Computed values

## Be2Mg3Se2Te3 (R3m)
DFT-HSE06 results
electron band mass: 0.24 m₀

## ordered Hf0.5Ti0.5MoSi2 (Pmm2), external pressure of 3 GPa
DFT-PBEsol results
atomic volume: 14.9 Å^3/atom

## AuAg2Sn4 (C2/m), (001)-plane biaxial strain: -3%
DFT-PBEsol results
atomic volume: 22.3 Å^3/atom

## NaCa4Ta3O12 (Im-3m)
MN12-SX results
calculated band-gap energy: 4.94 eV